Calculated properties

amorphous InGaZnO4 of low density (5.24 g/cm³), Ga atom (bonded to 4 O; 3.08 Å from the defect) at an O vacancy holding one H (charge +1; as H on metal; the missing O was bonded to 1 In and 2 Zn; nearest metals Zn at 1.8 Å, In at 2.2 Å, Zn at 2.9 Å, Ga at 3.1 Å and Ga at 3.2 Å)
functional: LAK on r2SCAN geometries
remark: such values missed their lab check; a learned potential made the glass
quadrupole interaction constant C_Q of the ⁷¹Ga nucleus: 13.1 MHz